Computed values

compound & space group & system & method & remark & result \\
\hline
BeCdPb2S4 & #156 & with the lattice vectors of Pb2CdBeSe4 & r²SCAN+rVV10 & - & hole effective mass mh* harmonically averaged over directions 1.949 m_e \\
AgCN (silver cyanide) & #183 & - & r²SCAN+D3(BJ) & doubtful: it relaxed to a cell whose proportions differ from the given one's by over 8% & conduction-band effective mass 0.35 m_e \\
Ca2HfNbSe6 & #123 & - & PBEsol & - & ΔHf -1.05 eV atom⁻¹ \\
AsO6Y3 & #148 & - & MACE-MPA-0 (machine-learned potential) & - & incompressibility 132 GPa \\
Ga3La2Ni4Zn & #115 & uniaxial strain ε = +2.4% along [110] & PBEsol & - & cell volume per atom 16.9 Å^3/atom \\
Hf6HgBi2 & P-62m & - & r²SCAN+rVV10 & - & cell volume per atom 22.3 Å^3/atom \\
ordered GaP0.5As0.375Sb0.125 & #156 & - & PBEsol & - & ΔHf -0.29 eV atom⁻¹ \\
Cr6PSn & #200 & - & AM05 & - & DOS near EF (about ±0.2 eV) 0.854 states/eV per atom \\
C9H8BrNS & #2 & - & CAM-B3LYP & - & calculated bandgap 5.87 eV \\
Sn3Ta2Ti3Zr & #38 & - & PBEsol & - & DOS near EF (about ±0.2 eV) 0.649 states/eV per atom; Voigt–Reuss–Hill shear modulus 43.10 GPa; E_VRH 117.4 GPa; polycrystalline Poisson's ratio ν (Hill average) 0.362; longitudinal wave velocity of the polycrystalline aggregate 4.644 km/s; transverse sound velocity vt of the polycrystalline aggregate 2.161 km/s \\
AgBa2Pt3Sn4 & #115 & - & AM05 & - & DOS near EF (about ±0.2 eV) 0.496 states/eV per atom \\
AlLu4NO8Si & #14 & - & r2SCAN & - & incompressibility 156 GPa \\
Sb2SnSr2 & #36 & - & PBEsol & - & Voigt–Reuss–Hill shear modulus 14.87 GPa; E_VRH 38.87 GPa; polycrystalline Poisson's ratio ν (Hill average) 0.307; longitudinal wave velocity of the polycrystalline aggregate 3.163 km/s; transverse sound velocity vt of the polycrystalline aggregate 1.669 km/s; elastic-constant Debye temperature TD 172.4 K \\
NOSb & #9 & - & r2SCAN & - & conduction-band effective mass 0.47 m_e \\
Ag2Co3Rh & #38 & - & r2SCAN & - & cell volume per atom 13.7 Å^3/atom \\
calcite-type indium borate & - & +2% [1-100] uniaxial strain, lateral dimensions fixed & r2SCAN & - & average nearest-neighbour interatomic distance 1.543 Å; shortest center-to-vertex distance in the In coordination polyhedron 2.179 Å; longest center-to-vertex distance in the In coordination polyhedron 2.207 Å \\